DFT results

Task: estimate the RPBE//rev-vdW-DF2 result for AlF/RhAl(110), Al/Rh-terminated surface (1.01 nm² surface supercell) (remark: not checked against measurements).
Answer: average chemisorption or physisorption energy per adsorbate at 1.0 per nm², negative if bound -2.60 eV, average chemisorption or physisorption energy per adsorbate at 4.0 per nm², negative if bound -2.60 eV, average chemisorption or physisorption energy per adsorbate at 5.9 per nm², negative if bound -2.49 eV, average chemisorption or physisorption energy per adsorbate at 7.9 per nm², negative if bound -2.42 eV, average chemisorption or physisorption energy per adsorbate at 9.9 per nm², negative if bound -2.27 eV and average chemisorption or physisorption energy per adsorbate at 10.9 per nm², negative if bound -2.14 eV

Task: estimate the r2SCAN+rVV10 result for Ge-doped tetragonal Hf0.25Zr0.75O2 (P42/nmc) with 6.25% of the cation sites substituted (zero external stress, random alloy modelled by one Zr23Hf7Ge2O64 SQS) (remark: not checked against measurements; the cell is held, and may deform if free).
Answer: average high-frequency dielectric constant ε_∞ 4.96

Q: What does DD-RSH-CAM give for a substitutional Si impurity at the Hf site (Si_Hf) in ordered Hf0.5Zr0.5O2 (P2_1, #4) (alloy with ordered site occupancies) (remark: a charge may not be stable)?
A: The E(0/1−) - E_VBM is 5.53 eV, the E_CBM - E(0/1−) is 1.21 eV, the E(1−/2−) - E_VBM is 5.64 eV and the E_CBM - E(1−/2−) is 1.10 eV.

Q: What does r²SCAN give for an O atom (bonded to 1 In, 1 Ga and 1 Zn; 3.97 Å from the defect) at interstitial H (charge -1; as a hydroxyl; nearest metals Zn at 2.6 Å, In at 2.7 Å, In at 2.7 Å, In at 2.7 Å and In at 2.9 Å) in a-InGaZnO4 obtained at a quenching rate of 270 K ps⁻¹ (remark: such values missed their lab check; a learned potential made the glass; it may ionize in a larger cell; metals trap two of the electrons, and in HSE06 such forms are almost never as stable as charge +1)?
A: The ¹⁷O quadrupole coupling constant (C_Q) is -4.98 MHz and the electric field gradient asymmetry parameter is 0.80.

Q: What does RPBE//rev-vdW-DF2 give for the reaction SiH2I2* → SiH2I* + I* on Ru/Si-terminated CsCl-type RuSi(110) (remark: not checked against measurements)?
A: The ΔE_rxn (species adsorbed separately) is -0.48 eV.

Task: estimate the rev-vdW-DF2 result for W5 cluster adsorbed on monolayer WSe2 (lowest-energy geometry found, no chemical reaction with the support) (remark: the same calculation in r2SCAN+rVV10 missed its lab check; rests on an intact structure that is metastable against reacting with the surface).
Answer: average adatom–adatom binding energy per atom of the cluster, isolated-adatom reference (positive = attractive) 3.85 eV, dissociation energy for loss of one atom as an isolated adatom 5.07 eV and fragmentation energy into adsorbed clusters of 3 and 2 atoms 6.23 eV

Q: What does ωB97M-V/C-PCM//B3LYP-D4 give for the reaction of the SnO2 model cluster Sn(OH)3-OSn(OH)3 with two molecules of HF in water that breaks the Sn–O bond (explicit solvation by 3 extra waters, 1 molar etchant in preassociated form, bond from metal to entering group formed first) (remark: this method missed its lab check; the metal has fewer neighbors than in many solids, so may react far more easily than its film; the metal may hold too few waters; ωB97M-V's barriers on metals are below measured ones; forms with a further bridge, which can be much lower, were left out)?
A: The Gibbs free energy barrier at 25 °C (largest rise from the reactants or any preceding minimum) is 74.7 kJ mol⁻¹ and the log10 of the Eyring rate constant per bond (s⁻¹) at 25 °C and 1 M preassociated etchant is -0.3.

Task: estimate the HISS result for a Ga dangling bond (backed by two As and one O) near the interface of Al2O3 on cation-terminated In0.5Ga0.5As(001) (0.5 Å into the In0.5Ga0.5As from interface 2, the lower cation-terminated (001) face of In0.5Ga0.5As against Al2O3, total charge 0, reaction: Ga-H + H2O → Ga-OH + H2) (remark: one path at one site in one model; an end point may not be fully relaxed; more than one step, with one saddle converged; not checked against measurements).
Answer: E_a,fwd 0.90 eV

Q: What does rev-vdW-DF2 give for the reaction Mo((CH3)3CN)2(N(CH3)2)2(NH3)* → Mo((CH3)3CN)2(HN(CH3)2)(N(CH3)2)(NH2)* on Mo/N-terminated β-Mo2N(001) (remark: this method puts whole depositions too far uphill; the program warned about an electronic state)?
A: The ΔE_rxn (species adsorbed separately) is 0.08 eV.

Q: What does harmonic transition-state theory on optB88-vdW//rev-vdW-DF2 give for the reaction Ta(NH3)F4* → Ta(NH2)F4* + H* on N-terminated ε-TaN(10-11) (remark: the same calculation in rev-vdW-DF2 missed its lab check on barriers)?
A: The log10 k_f(200 °C) in s⁻¹ is 0.5, the log10 k_f(300 °C) in s⁻¹ is 2.5, the log10 k_f(400 °C) in s⁻¹ is 3.9 and the log₁₀(k_−1/s⁻¹), reverse step, per site with θ = 1 for each reacting adsorbate, T = 300 °C is -7.0.

Q: What does LDA give for a rutile-based superlattice of TiO2 and SiO2 layered parallel to the (001) plane (single-domain P-421m phase at 0 K, repeating sequence of 2 and 2 cation layers, strain clamped at the stress-free state, undistorted rutile axes with a ≤ b) (remark: the same calculation in r2SCAN+rVV10 missed its lab check; functionals disagree on whether it's polar; undoped rutile TiO2 comes out much too soft)?
A: The mean zero-frequency dielectric permittivity ε(0) is 680, the cross-plane static dielectric constant κ is 26.2, the static dielectric constant along a is 1000, the b-axis static dielectric constant is 1000 and the static permittivity parallel to the c axis is 26.2.

Task: estimate the harmonic transition-state theory on rev-vdW-DF2 result for dissociation of adsorbed SiI2N(CH3)2 into SiIN(CH3)2* and I* on Si-terminated C54 TiSi2(111) (remark: this method missed its lab check on barriers).
Answer: log10 k_f(200 °C) in s⁻¹ 10.0, log10 k_f(300 °C) in s⁻¹ 10.5, log10 k_f(400 °C) in s⁻¹ 10.8 and log₁₀(k_−1/s⁻¹), reverse step, per site with θ = 1 for each reacting adsorbate, T = 300 °C 9.5

Task: estimate the HSE result for Mg on Ga's site next to a vacancy of Ga in wurtzite GaN (P63mc) (charge -1, spin 3/2, about C1 symmetry, nucleus: N with 3 Ga at 1.93 Å, 3.51 Å from the atom with the most spin).
Answer: ¹⁴N isotropic hyperfine coupling constant 12.2 MHz, ¹⁴N anisotropic hyperfine constant b (A∥ = a + 2b) 12.2 MHz, e²Qq/h (¹⁴N) 3.88 MHz, asymmetry parameter η 0.03, Voronoi spin population of the atom 0.805 electrons and net s-electron spin within the atom's projector augmented-wave sphere 0.023 electrons

Task: estimate the PBE0-D3(BJ)//ωB97X-D3(BJ) result for electron-attachment-induced NCO loss from gas-phase MgCl(NCO) giving MgCl⁻ (remark: not checked against measurements).
Answer: 0 K thermochemical limit for the reaction 3.06 eV

Task: estimate the r2SCAN+rVV10 result for layered hexagonal phase of Al0.67Sc0.33N containing zinc at 4.17% and titanium at 4.17% of the cation sites, constrained to stay flat (zero external stress, random alloy modelled by one Al28Sc16Ti2Zn2N48 SQS).
Answer: average volume per cation 22.06 Å3 and c/a lattice parameter ratio 1.250

Task: estimate the scalar-relativistic r2SCAN result for an isolated pair of neutral Zn and La atoms (lowest electronic state found).
Answer: splitting between the two lowest-energy electron configurations found (R = 2.6 Å) 0.39 eV

Q: What does r²SCAN give for the complex formed by a substitutional C impurity at the S site and a substitutional F impurity at the S site (C_S–F_S) in molybdenite (molybdenum disulfide) (P6_3/mmc, #194) (2H structure, lattice parameters fixed at measured values, net charge -1)?
A: The average partial charge from Bader analysis of 2 molybdenum atoms 1.7 Å away from the defect center is 1.42 e, the Bader effective charge of an individual Mo atom at a distance of 2.1 Å from the defect center is 1.32 e, the average partial charge from Bader analysis of 2 sulfur atoms 3.3 Å away from the defect center is -0.63 e, the average partial charge from Bader analysis of 2 sulfur atoms 3.4 Å away from the defect center is -0.66 e, the average partial charge from Bader analysis of 4 sulfur atoms 3.5 Å away from the defect center is -0.65 e and the average partial charge from Bader analysis of 2 sulfur atoms 3.6 Å away from the defect center is -0.65 e.

Task: estimate the r2SCAN+rVV10 result for one He atom in hydrogenated amorphous carbon with 36 atomic percent hydrogen (simulated as C96H54) (static geometry at the minimum-energy site of one simulation cell, centre 2.77 Å from the closest atom of the guest-free glass, closest contact He···H = 2.77 Å) (remark: the glass is a bond-switching model).
Answer: highest harmonic eigenfrequency of the guest with the glass immobilised 80 cm^-1

Q: What does r2SCAN + T-matrix and Boltzmann transport give for Ta on In's site in zinc-blende InP (F-43m) (neutral, 2 unpaired electrons, 1e20 defects/cm³) (remark: this method missed its lab check; leaves out scattering by the defect's spin or reorientation)?
A: The lattice thermal conductivity at 300 K with a boundary scattering length of 20 nm is 4.53 W/mK, the lattice thermal conductivity at 300 K with a boundary scattering length of 100 nm is 11.6 W/mK and the lattice thermal conductivity at 300 K with a boundary scattering length of 1000 nm is 25.9 W/mK.

Task: estimate the PBE0-D3(BJ) on r2SCAN+rVV10 geometries result for the reaction Si-H + HBr → Si-Br + H2 of one molecule with one Si-H bond in amorphous Si44N62H26 (a model of SiN:H at 20 at.% H concentration) (minimum over the sampled bonds of this type) (remark: the same calculation in r2SCAN+rVV10 missed its lab check on reaction energies; the glass is a bond-switching model).
Answer: energy change on reaction (starting from the free gas and the empty glass, by-product lost to the gas phase, negative if energetically favoured) -1.22 eV

Task: estimate the rev-vdW-DF2 result for the (211) surface plane of niobium trialuminide (NbAl3) (I4/mmm, #139) (outer planes as cut: Al/Nb/Al/Al at depths of 0.0/0.4/0.8/1.3 Å, axes: 3.8 × 3.8 × 8.6 Å) (remark: not checked against measurements).
Answer: surface energy (at mid-range chemical potentials) 2.3 J/m2, surface energy (Al-poor limit) 2.2 J/m2 and surface energy (Al-rich limit) 2.4 J/m2

Task: estimate the rev-vdW-DF2 result for SiF on Co/Si-terminated CoSi(100) (remark: this method missed its lab check).
Answer: formation energy relative to HF(g), SiH4(g) and H2(g) -1.53 eV

Q: What does scalar-relativistic r2SCAN give for a neutral B atom interacting with a neutral Kr atom in vacuum (for the lowest-energy unrestricted determinant found)?
A: The N_α − N_β at R = 0.4 Å is 3, the N_α − N_β at R = 0.45 Å is 3, the N_α − N_β at R = 0.5 Å is 3, the N_α − N_β at R = 0.6 Å is 3, the N_α − N_β at R = 0.7 Å is 3 and the N_α − N_β at R = 0.8 Å is 1.

Q: What does rev-vdW-DF2 give for the reaction SiF2(CH3)2* → SiF2CH3* + CH3* on Ru(0001) (remark: not checked against measurements)?
A: The ΔE_rxn (species adsorbed separately) is -0.82 eV.

Q: What does RPBE give for the Σ51(551)[1-10] symmetric tilt GB in fcc Ag (remark: the same calculation in r2SCAN missed its lab check)?
A: The interfacial energy of the grain boundary is 0.364 J/m2.

Task: estimate the a collision-limit estimate on ωB97M-V//PBE0-D3(BJ) result for the gas-phase reaction [MoCl4]2 → 2 MoCl4 (remark: not checked against measurements; a ground state's spin is unsure).
Answer: log10 of the upper-bound first-order rate constant (s⁻¹) in the high-pressure limit at 200 °C 12.8

Q: What does HSE06-D3(BJ)//r2SCAN+rVV10 give for the reaction F* + H* → HF(g) (recombinative desorption) at the two atoms of one dimer (Si-F and Si-H) on 2×1-reconstructed Si(001) with all other surface sites terminated by H (2.36 nm² surface cell) (remark: its k-points omit Γ, so the gap may be too wide; the saddle may be that of another motion)?
A: The computed band gap E_g of the thin slab with surface states at the transition-state geometry is 1.70 eV.

Task: estimate the r2SCAN-D4//ωB97X-D3(BJ) result for the CF2CF2CFO + F⁻ channel of DEA to gaseous C2F5COF (parent molecule: pentafluoropropionyl fluoride) (remark: not checked against measurements).
Answer: 0 K thermochemical limit for the reaction 1.85 eV

Task: estimate the r2SCAN+rVV10 result for a C atom (bonded to 3 H and Ga; C-Ga 1.99 Å; one of 2 alike) of intact adsorbed GaMe3 on hydroxylated monoclinic HfO2(-111), with 2.3 terminal OH and 2.3 bridging OH per nm² (coverage 0.76 per nm²).
Answer: C-H bond length (min) 1.09 Å, longest C-H bond distance 1.10 Å and height relative to the topmost heavy atom of the surface before adsorption 1.0 Å

Q: What does transition-state theory on optB88-vdW//r2SCAN+rVV10 give for the reaction Ru(tmm)(CO)3 → Ru(tmm)(CO)2* + CO (Ru(tmm)(CO)3 = tricarbonyl(trimethylenemethane)ruthenium) at a full inhibitor layer of acetylacetone (enol) (bound by Hacac + OH* → C5H7O2* + H2O; 3.1 per nm²), less one molecule per cell, on amorphous Ta2O5 with 4.7×10¹⁴ OH/cm² (lateral cell area 1.27 nm², under 10 Pa of gas) (remark: not checked against measurements; an unconfirmed saddle; one patch of a glass that a learned potential made; the slab has a lower form; with estimated vibrations)?
A: The log10 of the site-normalized net reaction rate in s⁻¹ at 150 °C, with competing channels neglected is -6.1, the log10 of the site-normalized net reaction rate in s⁻¹ at 250 °C, with competing channels neglected is -4.9 and the log10 of the site-normalized net reaction rate in s⁻¹ at 350 °C, with competing channels neglected is -4.0.

Task: estimate the RPBE on rescaled PBEsol geometries result for a step running parallel to [010] on Al-terminated (100) terraces of ruthenium aluminide (RuAl) (Pm-3m, #221) (unreconstructed, one layer high, from the vicinal (301) surface with terraces 8.9 Å wide, second lowest-energy edge termination in PBEsol at midway chemical potentials, whose least coordinated atom is Al with 8 neighbours, with 0.5 fewer Al atoms per period than the crystal and its terraces would have) (remark: such dipoles came out smaller than the few measured ones).
Answer: dipole moment per step-edge period μ_step (positive for a work function decrease) -0.590 D

Q: What does transition-state theory on optB88-vdW//r2SCAN+rVV10 give for the reaction OH* + Si(nBu)(OH)3 → C4H11O3Si* + H2O (Si(nBu)(OH)3 = butyltrihydroxysilane) on methylated amorphous SiO2 (a model of SiOCH), with 2.8 Si-CH3 and 1.4 OH per nm² (1.45 nm² cell, gas at 10 Pa) (remark: r2SCAN+rVV10 missed its lab check on sticking probabilities; one patch of a glass that a learned potential made; the slab may have a lower form; with estimated vibrations)?
A: The log k (base 10, k in s⁻¹) for the surface reaction from the adsorbed state at 250 °C is -1.7.